First-principles data

formula; functional; result
model 2 of the Σ27(115) Cu grain boundary; PET-MAD (a learned potential, grain ang: 20, relaxed ang: 14); excess volume 0.310 Å
Σ3(111) twin boundary in W with O occupying interstitial position 1; r2SCAN meta-GGA; "excess volume 0.450 Å; specific resistance 1.275 fΩ m²"
Σ13(510) molybdenum grain boundary; r2SCAN meta-GGA; "excess volume 0.236 Å; specific resistance 0.5757 fΩ m²"